DFT results

DFT (r2SCAN) run on manganese-doped silicon (Fd-3m) with a substitutional dopant concentration of 7.7×10²⁰ cm⁻³ (1.56 at.%), periodic array of neutral dopants, at the undoped r2SCAN lattice, site symmetry -43m, no spin-orbit coupling (remark: not checked against measurements; the valence band edge is ill-defined) finished: shift on doping of the lowest level into which the valence band edge splits (majority spin) = -0.316 eV, spectral weight of the lowest level into which the valence band edge splits (majority spin) = 58 %, shift on doping of the second-lowest level into which the valence band edge splits (majority spin) = 0.729 eV, spectral weight of the second-lowest level into which the valence band edge splits (majority spin) = 38 %